DFT results

According to r²SCAN+rVV10, monoclinic C7H15NO4 [P21] has a 2p orbital population per N atom (occupied states) of 2.8 and a normalized first moment of the occupied N 2p projected density of states about the VBM of -5.97 eV. According to r2SCAN, monoclinic AgHfSi2O7 [C2] has an energy above the hull (EAH) of 63 meV/atom, an atomisation energy per atom of 6.17 eV/atom, a crystal density of 5.61 g/cm^3 and a ΔHf (incl. SOC) of -2.672 eV/atom. At the r2SCAN level, orthorhombic CaZn5Al7 intermetallic [Imm2] shows a cell volume per atom of 16.6 Å³ per atom. According to r²SCAN with spin–orbit coupling, PbHfS3 [Pnma] has a VB spin splitting of 0.00 meV, a linear-in-k valence-band spin-splitting parameter of 0.00 eV Å, a magnitude of the conduction-band spin splitting of 0.00 meV and a spin-splitting strength α in the conduction band of 0.00 eV Å. According to r²SCAN+rVV10, monoclinic CsLiBaBr4 (cesium lithium barium bromide) [P21/m] has a first-neighbor distance r(Li–Br) of 2.43 angstrom, a first-neighbor distance r(Ba–Br) of 3.23 angstrom and a first-neighbor distance r(Cs–Br) of 3.55 angstrom. At the r2SCAN level, tetragonal Cu2MgSnS4 (copper magnesium tin sulfide) [I-42m] shows an average electron effective mass of 0.20 m0. At the r²SCAN+rVV10 level, triclinic BaAu2F12 (barium gold fluoride) [P1] shows a main component Vzz of the EFG tensor at Ba of 2.17 ×10²¹ V/m², a Ba quadrupolar asymmetry parameter ηQ of 0.60, an abs(CQ) for Ba of 12.4 MHz and a highest zero-field quadrupole resonance frequency of the Ba nuclei of 6.55 MHz. According to r²SCAN+rVV10, triclinic C7H5NdO7S [P-1] has a shear modulus μ of 17.6 GPa, a Young's modulus E of 46.9 GPa, a Poisson ratio (ν) of 0.33, a crystal density of 2.80 g/cm^3, a K of 37.6 GPa and an AU of 3.6.